Computed values

r2SCAN+D4, Reuss's bound at 300 K run on Ga2SiS2 [P-3m1] finished: r2SCAN Reuss-averaged bulk modulus at 300 K = 27.1 GPa
r2SCAN, Reuss's bound at 300 K run on CaMg15O16 (calcium magnesium oxide) [Cmmm] finished: r2SCAN Reuss-averaged bulk modulus at 300 K = 152.3 GPa
r2SCAN, Reuss's bound at 300 K run on Y6Ge4SiTe [Cmcm] finished: r2SCAN Reuss-averaged bulk modulus at 300 K = 71.1 GPa
r2SCAN, Reuss's bound at 300 K run on Ac4Al3CrO12 [Im-3m] finished: r2SCAN Reuss-averaged bulk modulus at 300 K = 192.1 GPa
r2SCAN+rVV10, Reuss's bound at 300 K run on Cs2GeSe3 [C2/m] finished: r2SCAN Reuss-averaged bulk modulus at 300 K = 13.3 GPa
r2SCAN, Reuss's bound at 300 K run on AgTa4S8 (silver tantalum sulfide) [P63/mmc] finished: r2SCAN Reuss-averaged bulk modulus at 300 K = 38.9 GPa
r2SCAN, Reuss's bound at 300 K run on Ta6Au3N2 (tantalum gold nitride) [C2/m] finished: r2SCAN Reuss-averaged bulk modulus at 300 K = 209.9 GPa
r2SCAN, Reuss's bound at 300 K run on TiNb7N12 (titanium niobium nitride) [Pm] finished: r2SCAN Reuss-averaged bulk modulus at 300 K = 305.3 GPa